Computed values

r²SCAN+rVV10 predicts that a Li atom occupying an In lattice site in cubic ordered In0.75Al0.25As (space group #215) (alloy with an ordered atomic arrangement) has a distance from the Li atom to its nearest neighbour, As (charge 0) of 2.46 Å, a displacement of the Li atom from the lattice site (charge 0) of 0.09 Å, a distance from the Li atom to its nearest neighbour, As (charge -1) of 2.47 Å, a displacement of the Li atom from the lattice site (charge -1) of 0.02 Å, a distance from the Li atom to its nearest neighbour, As (charge -2) of 2.47 Å and a displacement of the Li atom from the lattice site (charge -2) of 0.01 Å. HSE06 predicts that a Li atom occupying an Al lattice site in luzonite Ga0.75Al0.25As (space group #215) (alloy with an ordered atomic arrangement) has a distance from the Li atom to its nearest neighbour, As (charge -1) of 2.41 Å and a displacement of the Li atom from the lattice site (charge -1) of 0.05 Å.